Compound & Space group & System & Theory & Remark & Result \\
\hline
Al$_3$TiN$_4$ & Pm$\bar{3}$m, No. 221 & isolated Ba solute atom & DFT-r2SCAN & it replaces Al & ΔH$_{sol}$ at saturation 6.45 eV; solute-induced volume change 23.2 Å³ per solute atom \\
Y$_5$Ge$_3$ & P6$_3$/mcm, No. 193 & isolated Rh solute atom & DFT-r2SCAN & it replaces Ge & ΔH$_{sol}$ at saturation 0.60 eV; solute-induced volume change -2.8 Å³ per solute atom \\
L12 TiAl$_3$ & Pm$\bar{3}$m, No. 221 & isolated Ag solute atom & DFT-r2SCAN & it replaces Al & ΔH$_{sol}$ at saturation -0.29 eV; solute-induced volume change 1.3 Å³ per solute atom \\
Ta2N & P-31m & dilute Al solute & DFT-r2SCAN & it replaces Ta & ΔH$_{sol}$ at saturation 1.74 eV; solute-induced volume change -2.0 Å³ per solute atom \\
Pt2Sn3 & P63/mmc & dilute Co solute & DFT-r2SCAN & it replaces Pt & ΔH$_{sol}$ at saturation 0.39 eV; solute-induced volume change -8.4 Å³ per solute atom; μ$_{solute}$ 0.6 Bohr magnetons \\
Ni$_2$B & I4/mcm, No. 140 & isolated Cu solute atom & DFT-r2SCAN & it replaces Ni & ΔH$_{sol}$ at saturation 0.22 eV; solute-induced volume change 1.2 Å³ per solute atom \\
beta-HgS & F-43m & dilute Mn solute & r2SCAN+rVV10 & it replaces Hg & ΔH$_{sol}$ at saturation 0.12 eV; solute-induced volume change -9.2 Å³ per solute atom; μ$_{solute}$ 4.2 Bohr magnetons \\
ordered TiGe$_{0.5}$Si$_{1.5}$ & Pmmn, No. 59 & isolated Fe solute atom & DFT-r2SCAN & it replaces Si & ΔH$_{sol}$ at saturation 1.10 eV; solute-induced volume change -0.1 Å³ per solute atom; μ$_{solute}$ 2.7 Bohr magnetons \\
ZrSi2-type HfSi$_2$ & - & isolated Rh solute atom & DFT-r2SCAN & it replaces Si & ΔH$_{sol}$ at saturation 1.06 eV; solute-induced volume change 0.7 Å³ per solute atom \\
Pd$_3$Te$_2$ & Cmcm, No. 63 & isolated Sn solute atom & DFT-r2SCAN & it replaces Te & ΔH$_{sol}$ at saturation 0.49 eV; solute-induced volume change -2.4 Å³ per solute atom \\
WFe$_2$P$_{12}$ & Pbcn, No. 60 & isolated Sr solute atom & DFT-r2SCAN & it replaces W & ΔH$_{sol}$ at saturation 5.21 eV; solute-induced volume change 31.3 Å³ per solute atom \\
Sr$_2$IrO$_4$ & I4$_1$/acd, No. 142 & isolated Al solute atom & DFT-r2SCAN & it replaces Ir & ΔH$_{sol}$ at saturation 0.09 eV; solute-induced volume change -8.8 Å³ per solute atom \\